DFT results

| Formula | Symmetry | Case | Functional | Surface energy [J/m²] |
|---|---|---|---|---|
| AlCo2Zr2(100) surface | #127 | film thickness 3.4 Å | GGA-PBEsol | 2.1 |